amorphous InGaZnO4 of low density (5.53 g/cm³), In atom (bonded to 5 O; 3.77 Å from the defect) at an O vacancy (charge +2; the missing O was bonded to 2 In, 1 Ga and 1 Zn; nearest metals Zn at 2.2 Å, In at 2.5 Å, In at 2.6 Å, Ga at 3.0 Å and Ga at 3.3 Å); r2SCAN (remark: not checked against measurements; a learned potential made the glass; includes a lasting rearrangement of the glass; without the cell's charged background, about 0.2 eV higher per unit of positive charge; with the core hole its sign may differ); initial-state indium 1s core-electron binding energy minus its mean value in the film without defects: -0.12 eV; In 1s binding energy shift in the initial-state approximation, relative to the same atom without the defect: -0.18 eV